First-principles data

With r²SCAN, we obtain for AuCa2Si3 [P6/mmm, #191] a net magnetic moment of 0.00 μB/atom.

Calculations on CaYAl [P63/mmc] with r²SCAN yield a net magnetic moment of 0.00 μB/atom.

With HSE, we obtain for GeMg38O40 [Cmmm, #65] a net magnetic moment of 0.00 μB/atom.

Calculations on AlAuCu [I4mm, #107] with DFT-LDA yield a net magnetic moment of 0.00 μB/atom.

Calculations on AsGaSiTe2 [Cc, #9] with HSE yield a net magnetic moment of 0.00 μB/atom.

With r²SCAN+rVV10, we obtain for IPbSbSeTe [Pnma, #62] a net magnetic moment of 0.00 μB/atom.

With HSE, we obtain for BaLi2P2Sr [Pnnm, #58] a net magnetic moment of 0.00 μB/atom.

Calculations on B6In5O18Os [P-3, #147] with r²SCAN (remark: the magnetic order is undecided) yield a net magnetic moment of 0.03 μB/atom.

With HSE, we obtain for MgAlAsTe [Pna21] a net magnetic moment of 0.00 μB/atom.

Calculations on Al2O13V4 [P-1, #2] with r²SCAN yield a net magnetic moment of 0.00 μB/atom.

With r²SCAN, we obtain for ordered Ca2Ge0.5Si0.5 [Pmc21, #26] a net magnetic moment of 0.00 μB/atom.

Calculations on BaOs2P2 [I4/mmm, #139] with r²SCAN yield a net magnetic moment of 0.00 μB/atom.